Calculated properties

When SrCdS₂O₈ (R3̄) (keeping the SrMgS₂O₈ lattice) is calculated with r2SCAN, the calculated Eg^dir is 5.846 eV. We ran r2SCAN+rVV10 on TiNi₂As₂ (P3̄m1) and found that its average volume per atom is 14.8 Å^3/atom. We ran HSE06 on PdGe (P213) (at 10 GPa) and found that its softest optical mode frequency at q = 0 (negative if unstable) is 63.25 cm^-1. When Ni₅Cu (P4/mmm) is calculated with PET-OMat-S (machine-learned potential), the softest optical mode frequency at q = 0 (negative if unstable) is 105.1 cm^-1. We ran TM on TaNiSi (F4̄3m) (+2% biaxial strain in (001), no Poisson relaxation) and found that its average DOS within approximately ±0.2 eV of the Fermi level is 0.732 states/eV per atom, its mean Fermi speed is 3.790 10⁵ m/s, its ΔE vs. the undeformed cell is 15.32 meV/atom and its ⟨σ∥⟩ (tension positive) is 8.439 GPa. We ran r2SCAN on ordered Cs₀.₄Li₀.₆I (C2/m) (at a pressure of 2 GPa) (remark: without LO-TO splitting) and found that its ω_max(Γ) is 340 cm^-1. We ran HSE06 on AgHg₂BS₄ (I4̄) and found that its formation enthalpy is -0.27 eV atom⁻¹. When Y4SiGe3O14 (Pm) is calculated with PBEsol (remark: doubtful), the directionally averaged hole effective mass (harmonic mean) is 3.779 m_0. We ran PBEsol on CsLiZn₂P₂ (P3̄m1) and found that its formation enthalpy is -0.46 eV atom⁻¹. When ordered Sn₀.₃₇₅Ge₀.₃₇₅Si₀.₂₅ (P3m1) is calculated with LDA, the Debye temperature ΘD from the average sound velocity is 317.9 K. When Ca₄Ru₃IrGa₂Si₂ (Fmm2) is calculated with PET-MAD-S 1.6 (machine-learned potential), the bulk modulus B is 47 GPa. When Ti₂Co (I4/mcm) (keeping the Zr₂Co lattice) is calculated with HSE06, the calculated bandgap is 0.00 eV. Experiment gives unstrained Ti2Co (Fd-3m) a band gap of 0 eV (a metal, no gap). We ran PBEsol on SrSnO₃ (R3̄) (remark: without LO-TO splitting) and found that its ω_max(Γ) is 595 cm^-1. We ran HSE06 on Ni₄InSn₇ (P4̄3m) and found that its Debye temperature ΘD from the average sound velocity is 285.2 K. We ran HSE06 on CdHgZn₃S₃Te₂ (Cm) and found that its softest optical mode frequency at q = 0 (negative if unstable) is 30.01 cm^-1. When VP₂ (C2/m) is calculated with PET-OMAD-S (machine-learned potential), the average volume per atom is 13.3 Å^3/atom. When SrMgPdSi₂ (F222) is calculated with TM, the average DOS within approximately ±0.4 eV of the Fermi level is 0.349 states/eV per atom. When Sc₂Pd₂AgAu (Amm2) is calculated with r2SCAN, the average DOS within approximately ±0.4 eV of the Fermi level is 0.507 states/eV per atom, the highest Γ-point phonon frequency of the simulation cell is 241.1 cm^-1 and the ΔE_mix vs. I4mm ScPdAg and I4mm ScPdAu is -6.611 meV/atom. When Ti₂WSi₆ (C222) is calculated with SevenNet-0 (machine-learned potential), the average volume per atom is 14.0 Å^3/atom. We ran EV93 on Li₂Zn₂AsP (Cm) (uniaxially strained by -1.2% along [100]) and found that its calculated bandgap is 1.22 eV. When LiFeF₆ (R3̄) (strained +1.8% in shear between [0001] and [112̄0]) is calculated with PBEsol0 (remark: without LO-TO splitting), the ω_max(Γ) is 705 cm^-1. When Cu₂CdGeSeTe₃ (Cm) (+1.5% biaxial strain in (001), no Poisson relaxation) is calculated with PBEsol, the softest optical mode frequency at q = 0 (negative if unstable) is 44.79 cm^-1. We ran LDA+SOC on HfZrSe₃Te (P3m1) and found that its average DOS within approximately ±0.2 eV of the Fermi level is 0.208 states/eV per atom. When AgAlSe2 (P-4m2) (-0.75% biaxial strain in the (001) plane) is calculated with PET-OMAD-S (machine-learned potential), the ΔE vs. the undeformed cell is 0.441 meV/atom and the ⟨σ∥⟩ (tension positive) is -0.394 GPa. When CaTeO₄ (P2/c) (keeping the CaWO₄ lattice) is calculated with PBEsol, the calculated bandgap is 2.15 eV. We ran r2SCAN+SOC on Li₂SnSTe₂ (P3m1) and found that its average DOS within approximately ±0.2 eV of the Fermi level is 0.420 states/eV per atom. We ran HSE06 on ZnTiN₂ (I4̄2d) (strained +1.12% in shear between [001] and [100]) and found that its calculated bandgap is 2.75 eV. We ran r2SCAN0+SOC on LaSe₂ (Immm) (+2.25% biaxial strain in (010), no Poisson relaxation) and found that its calculated Eg^dir is 3.012 eV, its ΔE vs. the undeformed cell is 9.652 meV/atom and its ⟨σ∥⟩ (tension positive) is 2.205 GPa. When In₃BP₂As₂ (Amm2) is calculated with HSE06, the formation enthalpy is -0.03 eV atom⁻¹. When HfTa₂W₃C₆ (P4mm) is calculated with PET-MAD-S 1.6 (machine-learned potential), the average volume per atom is 10.9 Å^3/atom. We ran r2SCAN on Ge₅C (P2₁) (uniaxially strained by +1.5% along [010]) and found that its maximum distance from C to its first-shell neighbors is 2.119 angstrom and its avg. transverse strain εT is -0.954 %. We ran PET-OMat-S (machine-learned potential) on Co₂AlSi₂ (P3̄m1) (+1.5% biaxial strain in (101̄0), no Poisson relaxation) and found that its softest optical mode frequency at q = 0 (negative if unstable) is 186.4 cm^-1.